Calculated properties

Formula & Case & Method & Remark & Result \\
\hline
amorphous HfO2 on amorphous InGa3Zn2O8 & O atom (bonded to 1 H at 1.00 Å, 1 Ga at 1.88 Å and 1 In at 2.12 Å; bonded to the added H; 2.5 Å into the amorphous InGa3Zn2O8 from the interface) at a Ga vacancy with added 2 H (charge -1; 2.9 Å into the amorphous InGa3Zn2O8 from the interface) in a stack & r2SCAN ΔSCF on HSE06 geometries & atoms' shifts narrowly missed their lab check; one small model of the interface; includes a wider rearrangement of the stack & ΔBE(O 1s) vs. the interior mean of defect-free amorphous InGa$_{3}$Zn$_{2}$O$_{8}$ 0.82 eV \\
pristine (001) facet of m-HfO$_{2}$ & surface O atom (bonded to Hf, and to Si of the adsorbate; 0.8 Å above the adsorbate-free surface's top heavy atom) beside reacted Si2Cl6 (split into Cl4Si2 (on O) and 2 × Cl (on Hf)), coverage 0.95 per nm² & r2SCAN+rVV10 & the surface is metastable, as it has a lower form; other products may be lower & bond length d(O-Hf) 1.94 Å; d(O–Si_ads) 1.61 Å \\
O-covered Mo(110) (0.50 ML, threefold sites, 2×1) & surface O atom (bonded to 3 Mo, and to Hf of the adsorbate; 0.1 Å above the adsorbate-free surface's top heavy atom; one of 2 alike) beside reacted Hf(NEtMe)4 (split into C9H24HfN3 (on Mo and O) and C3H8N (on Mo)), coverage 0.55 per nm² & r2SCAN ΔSCF on r2SCAN+rVV10 geometries & its lab check passed, but had no case like this; other products may be lower & O 1s binding energy (referenced to the Fermi level, calibrated to one measured line) 530.61 eV \\
vapor-phase ligand metathesis of ScHBr$_{2}$ with BH$_{3}$ giving ScH$_{2}$Br and BH$_{2}$Br & - & CCSD(T)//ωB97X-D3(BJ) & not checked against measurements & heat of reaction ΔH at 298 K 144.1 kJ mol⁻¹ \\